Computed values

- undoped tetragonal HfO<sub>2</sub> (P42/nmc) with charge-uncompensated vacancies on 1.56% of O sites, coherent with the polar phase's (001) plane at 0% biaxial strain, in its own energetically preferred orientation, Hf<sub>32</sub>O<sub>63</sub> simulation cell: HSE06 on r2SCAN+rVV10 geometries (remark: not checked against measurements) calculated E<sub>g</sub> (counting any defect levels) 2.6 eV